Q: What does r²SCAN+rVV10 give for the reaction In-O + H2 → In-H + H-O of one molecule with one In-O bond in amorphous-phase In2O3 (at the saddle point for a chosen 2.11 Å In–O bond whose attacked In is bonded to 5 O and whose leaving O is bonded to 4 In at 99°, 117° and 126° to it) (remark: a learned potential made the glass; other bonds change too; reducing the cations instead may be far more favourable)?
A: The imaginary wavenumber with the rest of the glass held still is 777 cm-1, the distance from the attacked In to the leaving O is 2.36 Å, the distance from the attacked In to the molecule's attacking H is 2.01 Å, the distance from the molecule's attacking H to the transferred H is 0.93 Å and the distance from the leaving O to the transferred H is 1.26 Å.

Q: What does LDA on rescaled PBEsol geometries give for the (10-10) surface of Co in P63/mmc (unreconstructed, terrace ending in a close pair of planes) (remark: not checked against measurements)?
A: The work function is 5.1 eV.
As measured, Co (phase not stated) has a work function of 5 eV (typical literature value).

Q: What does rev-vdW-DF2//r²SCAN+rVV10 give for the reaction O-AlMe(OiPr)* + N2H4 → O-Al(OiPr)(NHNH2)* + CH4 (co-reactant's ligand exchange; following O-H* + AlMe2(OiPr) → O-AlMe(OiPr)* + CH4; the grafted Al is bonded to one O and one OH of the surface) on α-cristobalite SiO2(101) with 4.9 single silanols per nm² (1.63 nm² cell) (remark: not checked against measurements)?
A: The reaction energy (from the separated reactants to the separated products) is -0.63 eV, the reaction energy (from the separated reactants to the separated products, at the best site found) is -1.12 eV, the reaction energy (from the separated reactants to the adsorbed products, before desorption) is -0.79 eV and the desorption energy of the gaseous product is 0.16 eV.

Q: What does DD-r²SCAN give for Mg on Si's site next to Ti on Si's site in 4H-SiC in P63mc (on the quasi-cubic site of Si and the quasi-cubic site of Si, net spin 1 μB at charge -1 and 0 μB at charge -2) (remark: such values missed their lab check)?
A: The relaxation energy (charge -1, from the geometry of charge -2) is 0.36 eV, the Huang Rhys factor (charge -1, from the geometry of charge -2) is 5.1, the effective phonon energy (charge -1, along the -1/-2 configuration coordinate) is 62 meV, the relaxation energy (charge -2, from the geometry of charge -1) is 0.43 eV, the Huang Rhys factor (charge -2, from the geometry of charge -1) is 5.7 and the effective phonon energy (charge -2, along the -1/-2 configuration coordinate) is 69 meV.